DFT results

* Zr3Pd4Ga4 in Immm, orthorhombic: r²SCAN unscreened plasma energy of the conduction electrons 4.08 eV, minimum principal-axis bare plasma energy ħω_p,min 1.98 eV, lowest plasmon frequency 13.28 eV, plasmonic quality factor −ε1/ε2 at 633 nm 0.13, absorptance averaged over the solar spectrum in the opaque limit 40 %, luminous transmittance T_lum for a 10 nm thin film 24 %
* MnRh in Cmmm: r²SCAN unscreened plasma energy of the conduction electrons 4.01 eV, minimum principal-axis bare plasma energy ħω_p,min 2.99 eV, lowest plasmon frequency 22.17 eV, plasmonic quality factor −ε1/ε2 at 633 nm 0.05, absorptance averaged over the solar spectrum in the opaque limit 36 %, luminous transmittance T_lum for a 10 nm thin film 13 %
* AlTa4S8 in F-43m, cubic: r²SCAN unscreened plasma energy of the conduction electrons 1.57 eV, lowest plasmon frequency 21.62 eV, absorptance averaged over the solar spectrum in the opaque limit 71 %, luminous transmittance T_lum for a 10 nm thin film 59 %, mean imaginary dielectric constant ε₂ due to interband transitions at wavelengths of 800 to 2500 nm 3.7
* LaIr5P2 in Immm: r²SCAN unscreened plasma energy of the conduction electrons 3.63 eV, minimum principal-axis bare plasma energy ħω_p,min 2.68 eV, lowest plasmon frequency 16.01 eV, absorptance averaged over the solar spectrum in the opaque limit 46 %, luminous transmittance T_lum for a 10 nm thin film 19 %, spectral width of the indefinite-permittivity range 0.00 eV
* Sc2HfNi4Ge4 in Immm: r²SCAN unscreened plasma energy of the conduction electrons 2.77 eV, minimum principal-axis bare plasma energy ħω_p,min 2.30 eV, lowest plasmon frequency 17.40 eV, absorptance averaged over the solar spectrum in the opaque limit 48 %, luminous transmittance T_lum for a 10 nm thin film 23 %, spectral width of the indefinite-permittivity range 0.00 eV
* Ba3Pd3In in Cmcm: r²SCAN unscreened plasma energy of the conduction electrons 2.20 eV, minimum principal-axis bare plasma energy ħω_p,min 1.72 eV, lowest plasmon frequency 9.11 eV, plasmonic quality factor −ε1/ε2 at 633 nm 0.16, absorptance averaged over the solar spectrum in the opaque limit 47 %, luminous transmittance T_lum for a 10 nm thin film 40 %
* La5Pt4AuAl15 in I4mm: r²SCAN unscreened plasma energy of the conduction electrons 3.87 eV, minimum principal-axis bare plasma energy ħω_p,min 2.91 eV, lowest plasmon frequency 13.41 eV, plasmonic quality factor −ε1/ε2 at 633 nm 0.29, absorptance averaged over the solar spectrum in the opaque limit 40 %, luminous transmittance T_lum for a 10 nm thin film 26 %
* Ti2Fe3Al in P4/mmm, tetragonal: r²SCAN unscreened plasma energy of the conduction electrons 4.04 eV, minimum principal-axis bare plasma energy ħω_p,min 3.63 eV, lowest plasmon frequency 17.14 eV, absorptance averaged over the solar spectrum in the opaque limit 47 %, luminous transmittance T_lum for a 10 nm thin film 14 %, spectral width of the indefinite-permittivity range 0.00 eV
* NpAm2O6 in P-3m1: r2SCAN+U unscreened plasma energy of the conduction electrons 1.99 eV, minimum principal-axis bare plasma energy ħω_p,min 1.49 eV, lowest plasmon frequency 15.67 eV, absorptance averaged over the solar spectrum in the opaque limit 77 %, luminous transmittance T_lum for a 10 nm thin film 80 %, spectral width of the indefinite-permittivity range 0.00 eV
* YNi3ZnB in P6/mmm, hexagonal: r²SCAN unscreened plasma energy of the conduction electrons 3.78 eV, minimum principal-axis bare plasma energy ħω_p,min 3.18 eV, lowest plasmon frequency 13.89 eV, plasmonic quality factor −ε1/ε2 at 633 nm 0.52, absorptance averaged over the solar spectrum in the opaque limit 41 %, luminous transmittance T_lum for a 10 nm thin film 37 %
* gallium bismide (GaBi) in C2/m, monoclinic: r2SCAN+rVV10 unscreened plasma energy of the conduction electrons 8.93 eV, minimum principal-axis bare plasma energy ħω_p,min 6.11 eV, lowest plasmon frequency 13.91 eV, plasmonic quality factor −ε1/ε2 at 633 nm 1.5, absorptance averaged over the solar spectrum in the opaque limit 17 %, luminous transmittance T_lum for a 10 nm thin film 16 %
* Ag2ZnGa2 in Cmc21, orthorhombic: r²SCAN unscreened plasma energy of the conduction electrons 6.32 eV, minimum principal-axis bare plasma energy ħω_p,min 5.76 eV, lowest plasmon frequency 12.34 eV, plasmonic quality factor −ε1/ε2 at 633 nm 0.77, absorptance averaged over the solar spectrum in the opaque limit 24 %, luminous transmittance T_lum for a 10 nm thin film 17 %
* Hf3PtCu2Zn3 in P-62m, hexagonal: r²SCAN unscreened plasma energy of the conduction electrons 3.51 eV, minimum principal-axis bare plasma energy ħω_p,min 2.29 eV, lowest plasmon frequency 13.88 eV, absorptance averaged over the solar spectrum in the opaque limit 43 %, luminous transmittance T_lum for a 10 nm thin film 17 %, spectral width of the indefinite-permittivity range 0.00 eV
* MgNi4Rh in F-43m: r²SCAN unscreened plasma energy of the conduction electrons 4.17 eV, lowest plasmon frequency 7.89 eV, plasmonic quality factor −ε1/ε2 at 633 nm 0.21, absorptance averaged over the solar spectrum in the opaque limit 34 %, luminous transmittance T_lum for a 10 nm thin film 20 %, mean imaginary dielectric constant ε₂ due to interband transitions at wavelengths of 800 to 2500 nm 49
* Sc2RhAs2 in P63/mmc, hexagonal: r²SCAN unscreened plasma energy of the conduction electrons 3.80 eV, minimum principal-axis bare plasma energy ħω_p,min 2.34 eV, lowest plasmon frequency 17.07 eV, absorptance averaged over the solar spectrum in the opaque limit 53 %, luminous transmittance T_lum for a 10 nm thin film 29 %, spectral width of the indefinite-permittivity range 0.00 eV
* SrRu2IrGa4 in R-3m, rhombohedral: r²SCAN unscreened plasma energy of the conduction electrons 4.09 eV, minimum principal-axis bare plasma energy ħω_p,min 0.99 eV, lowest plasmon frequency 16.23 eV, absorptance averaged over the solar spectrum in the opaque limit 46 %, luminous transmittance T_lum for a 10 nm thin film 32 %, spectral width of the indefinite-permittivity range 0.18 eV
* CoIn3 in P42/mnm, tetragonal: r²SCAN unscreened plasma energy of the conduction electrons 2.25 eV, minimum principal-axis bare plasma energy ħω_p,min 2.17 eV, lowest plasmon frequency 12.13 eV, absorptance averaged over the solar spectrum in the opaque limit 46 %, luminous transmittance T_lum for a 10 nm thin film 15 %, spectral width of the indefinite-permittivity range 0.00 eV
* Sc2PTe in R3m, rhombohedral: r²SCAN unscreened plasma energy of the conduction electrons 2.99 eV, minimum principal-axis bare plasma energy ħω_p,min 1.40 eV, lowest plasmon frequency 0.87 eV, threshold photon energy ħω_ib for interband absorption 0.94 eV, width of the transparency window above the plasmon 0.06 eV, absorptance averaged over the solar spectrum in the opaque limit 60 %
* low-temperature Mn4Al11: r²SCAN unscreened plasma energy of the conduction electrons 2.45 eV, minimum principal-axis bare plasma energy ħω_p,min 1.89 eV, lowest plasmon frequency 17.99 eV, absorptance averaged over the solar spectrum in the opaque limit 47 %, luminous transmittance T_lum for a 10 nm thin film 19 %, spectral width of the indefinite-permittivity range 0.00 eV
* La6IrPt5 in C2/m, monoclinic: r²SCAN unscreened plasma energy of the conduction electrons 4.69 eV, minimum principal-axis bare plasma energy ħω_p,min 4.59 eV, lowest plasmon frequency 1.02 eV, width of the transparency window above the plasmon 0.00 eV, plasmonic quality factor −ε1/ε2 at 633 nm 0.31, absorptance averaged over the solar spectrum in the opaque limit 47 %
* VNi15Ge4 in P4/mmm: r²SCAN unscreened plasma energy of the conduction electrons 1.84 eV, minimum principal-axis bare plasma energy ħω_p,min 1.34 eV, lowest plasmon frequency 17.90 eV, plasmonic quality factor −ε1/ε2 at 633 nm 0.47, absorptance averaged over the solar spectrum in the opaque limit 34 %, luminous transmittance T_lum for a 10 nm thin film 17 %
* Zn4Al3 in C2/m, monoclinic: r²SCAN unscreened plasma energy of the conduction electrons 8.16 eV, minimum principal-axis bare plasma energy ħω_p,min 7.46 eV, lowest plasmon frequency 13.85 eV, plasmonic quality factor −ε1/ε2 at 633 nm 1.1, absorptance averaged over the solar spectrum in the opaque limit 16 %, luminous transmittance T_lum for a 10 nm thin film 8 %
* CaAuAl in P-62m, hexagonal: r²SCAN unscreened plasma energy of the conduction electrons 4.72 eV, minimum principal-axis bare plasma energy ħω_p,min 4.65 eV, lowest plasmon frequency 12.59 eV, plasmonic quality factor −ε1/ε2 at 633 nm 0.31, absorptance averaged over the solar spectrum in the opaque limit 36 %, luminous transmittance T_lum for a 10 nm thin film 30 %
* palladium (Pd) in I4/mmm, tetragonal: r²SCAN unscreened plasma energy of the conduction electrons 8.18 eV, minimum principal-axis bare plasma energy ħω_p,min 8.12 eV, lowest plasmon frequency 7.69 eV, plasmonic quality factor −ε1/ε2 at 633 nm 1.2, absorptance averaged over the solar spectrum in the opaque limit 22 %, luminous transmittance T_lum for a 10 nm thin film 27 %; vs experimental value: Pd (Fm-3m): plasma energy = 5.5 eV